First-principles data

r2SCAN+rVV10 predicts that TbN(100) (Fm-3m) grown on SrTiO3(100) (Pm-3m) has a work of separation W_sep of 1.41 J/m2, a d_min (film–substrate) of 2.00 Å and an interface dipole barrier of -1.37 eV.
r2SCAN+rVV10 gives Cu2O(111) (Pn-3m) grown on SrS(100) (Fm-3m) a work of separation W_sep of 1.14 J/m2, a d_min (film–substrate) of 2.21 Å and an interface dipole barrier of 1.53 eV.
r2SCAN+rVV10 predicts that P42/mnm CrO2(110) on Im-3m W(110), fit 2 has a work of separation W_sep of 4.12 J/m2, a d_min (film–substrate) of 1.82 Å and a contact potential of 1.15 eV.
r2SCAN+rVV10 gives Li(100) (Im-3m) grown on Au(111) (Fm-3m) a work of separation W_sep of 2.19 J/m2, a d_min (film–substrate) of 2.50 Å and a contact potential of -2.22 eV.